HSE06+D3 predicts that red bronze KMo$_{3}$O$_{9}$ has a lattice constant a of 14.323 Å, a lattice constant b of 7.612 Å, a lattice constant c of 6.335 Å and a cell angle β of 92.65 degrees.
HSE06 predicts that Li$_{2}$SO$_{4}$·H$_{2}$O (space group P2$_{1}$) has a computed least direct gap of 7.57 eV.